Calculated properties

Formula  Symmetry  Case  Theory  Remark  Result
Na2ZnF4  I4/mmm, no. 139  -  GW (G₀W₀@HSE06)  -  calculated smallest direct gap 9.936 eV
Fe3Ni7  C2/m  +3% biaxial strain in the (001) plane  PET-OMat-S (machine-learned potential)  -  energy relative to the unstrained cell 18.03 meV/atom; mean in-plane stress, positive in tension 8.311 GPa
Ag6InSb  I4/mmm, no. 139  -  SevenNet-0 (machine-learned potential)  -  formation energy 0.03 eV/atom
Mg3Ni2PdGa3  P-6, no. 174  +1% uniaxial strain parallel to [11-20]  r2SCAN  -  lattice constant a 7.182 Å; lattice constant c 3.000 Å; density 6.230 g/cm³; mean distance to the nearest neighbour 2.584 Å; shortest distance from Ga to its first shell of neighbours 2.507 Å; longest distance from Ga to its first shell of neighbours 3.000 Å
MgLi2SiS4  I-42m  -  PBEsol  -  calculated smallest direct gap 3.351 eV
Sr2LuNbO6  C2/m, no. 12  -  MACE-MPA-0 (machine-learned potential)  without LO-TO splitting  highest zone-center phonon frequency 751 cm-1
Ba2SrZr2TiO9  P-3m1, no. 164  -  HSE06  -  mean electron effective mass 0.60 m_e
Mo4HfSiN2  P-6m2, no. 187  -  PBEsol  -  lowest optical phonon at the zone centre (negative if imaginary) 38.62 cm⁻¹